DFT results

the gas-phase dissociative ionization e⁻ + Mo(EtCp)(CO)2 → Mo(EtCp)(CO)⁺ + CO + 2 e⁻ by ωB97M-V//ωB97X-D3(BJ) (remark: not checked against measurements; far from the other functionals) → thermochemical threshold Eth(0 K) 8.11 eV
the reaction CH3C(CH3)NH* → CH3C(CH3)N* + H* on Mo(321) by RPBE//rev-vdW-DF2 (remark: not checked against measurements) → energy of reaction with all species adsorbed separately -0.47 eV
gas-phase oxidative addition MoCp2 + Si2H6 → Mo(SiH3)2Cp2 by transition-state theory with Eckart tunneling on ωB97M-V//ωB97X-D3(BJ) (remark: this method missed its lab check on rates; needs a change of spin, so may be far slower; may be far slower at low pressure; a path in another spin may be far faster) → log10 of the HPL rate coefficient (cm³ molecule⁻¹ s⁻¹) on the triplet PES at 100 °C -21.7, log10 of the HPL rate coefficient (cm³ molecule⁻¹ s⁻¹) on the triplet PES at 200 °C -20.2, log10 of the HPL rate coefficient (cm³ molecule⁻¹ s⁻¹) on the triplet PES at 300 °C -19.1, log10 of the HPL rate coefficient (cm³ molecule⁻¹ s⁻¹) on the triplet PES at 400 °C -18.4
H-capped germanium (100)-(2×1) surface, one H on each atom of the dimers, reaction Ge-H* + BuSH → Ge-SBu* + H2 (BuSH = butanethiol), 1.28 nm² supercell, gas pressure 10 Pa by transition-state theory on HSE06-D3(BJ)//r2SCAN+rVV10 (remark: r2SCAN+rVV10 missed its lab check on sticking probabilities) → log10 of the site-normalized net reaction rate in s⁻¹ at 150 °C, with competing channels neglected -15.3, log10 of the site-normalized net reaction rate in s⁻¹ at 250 °C, with competing channels neglected -12.4, log10 of the site-normalized net reaction rate in s⁻¹ at 350 °C, with competing channels neglected -10.5, log10 of the site-normalized net reaction rate in s⁻¹ at 450 °C, with competing channels neglected -9.0
CoCp2 adsorbed on β-Si3N4(0001) with 6.0 F and 6.0 NH per nm², non-dissociative adsorption, θ = 0.67 nm⁻² by r2SCAN+rVV10 → closest nonbonded H···H contact between adsorbate and surface 2.01 Å, largest change in Co–C bond distance upon adsorption -0.052 Å, largest change in d(C–C) from the free to the adsorbed molecule -0.026 Å
ZrO₂:(Y,Ta) in the polar Pca2₁ phase, on 6.25% and 6.25% of cation sites respectively, film orientation (001), biaxial strain +2%, alloy model: one Zr₂₈Y₂Ta₂O₆₄ SQS, domain state: single, tensor axes: 1 = long axis, 3 = P direction from the fluorite reference by PBEsol (remark: not checked against measurements) → C44 76 GPa, C55 62 GPa, C66 93 GPa
monoclinic HfO₂, complex of a hydrogen interstitial defect and tin at the hafnium position (Hᵢ–Sn_{Hf}), charge -1, atom: Sn with 7 O at 2.01 to 2.40 Å, part of the defect by HSE06 ΔSCF on r2SCAN geometries (remark: such values missed their lab check, which had only other elements) → Sn 3d XPS chemical shift vs. Sn on the Hf site (q = 0) -0.35 eV
the gas-phase reaction Se(OtBu)2 + H2O → Se(OH)(OtBu) + tBuOH by PBE0-D3(BJ) (remark: not checked against measurements; the barrier from the reactants' complex may be much higher) → enthalpy of activation, ΔH‡, at T = 298 K for a single step, with separated reactants as the zero of enthalpy 125.2 kJ mol⁻¹, S(TS) − ΣS(separated reactants) at 298 K and 1 bar, one step -154 J/(mol K)